We ran HSE12 on Sn$_{4}$Ni$_{2}$Pd (R$\bar{3}$m, No. 166) and found that its computed E$_{g}$ is 0.0 eV. When AgNiY$_{2}$ (Amm2, No. 38) (+2.25% shear strain between [001] and [100]) is calculated with DFT-r2SCAN, the N(E) within ~0.2 eV of E$_{F}$ is 0.636 states/eV per atom, the average Fermi velocity is 4.127 10⁵ m/s, the strain energy per atom is 0.919 meV per atom and the stress in shear is 0.578 GPa. When 1T-HfSe$_{2}$ (+0.75% biaxial strain in the (0001) plane) is calculated with rev-vdW-DF2, the strain energy per atom is 0.814 meV per atom and the average in-plane stress (tensile positive) is 0.992 GPa. We ran DFT-PBEsol on Na2LaYTe4 (P2/m) and found that its average volume per atom is 32 Å³/atom.